{"formula": "uncovered (111) face of copper", "case": "surface Cu atom (bonded to 9 Cu, and to C and Co of the adsorbate; 0.1 Å above the adsorbate-free surface's top heavy atom; one of 2 alike) beside intact adsorbed Co(CO)3(NO), adsorbate coverage of 1.14 per nm²", "xc": "r2SCAN on r2SCAN+rVV10 geometries", "Bader atomic charge q(Cu) in the electronic ground state [e]": 0.06, "Bader charge on core-ionised Cu, counting the hole's positive charge [e]": 0.56, "spread of the Cu 2p3/2 initial-state shifts across like atoms (highest minus lowest) [eV]": 0.32}